Computed values

formula  space group  theory  reflectivity at 450 nm [%]  reflectivity at 550 nm [%]  reflectivity at 633 nm [%]  reflectivity at 650 nm [%]
CrZn7  Fm-3m  DFT-r2SCAN  71  70  73  73
orthorhombic BaMgAg₂Au  Imm2, orthorhombic  DFT-r2SCAN  58  67  68  69
tetragonal CeZn₂Ga₂  I4/mmm, tetragonal  DFT-r2SCAN  56  57  57  56
type-I clathrate Na₄Si₂₃  -  DFT-r2SCAN  41  35  27  26
Cu12ZnAl3  P4/mmm  DFT-r2SCAN  49  48  89  91
orthorhombic Co₂ZnIn  Pmmm, orthorhombic  DFT-r2SCAN  44  44  39  38
tetragonal CaYRh₄Ge₄  P4/mmm, tetragonal  DFT-r2SCAN  41  48  52  53
SrPdPtAl5  Imm2  DFT-r2SCAN  55  51  55  56
tetragonal LaMg₂Ge₂  I4/mmm, tetragonal  DFT-r2SCAN  48  53  53  53
trigonal TiOs₃Be₈  P3m1, trigonal  DFT-r2SCAN  54  54  54  55
Ca2YZn4Si4  Immm  DFT-r2SCAN  47  43  43  43
orthorhombic Mg₆Ag₅In  Immm, orthorhombic  DFT-r2SCAN  84  82  79  78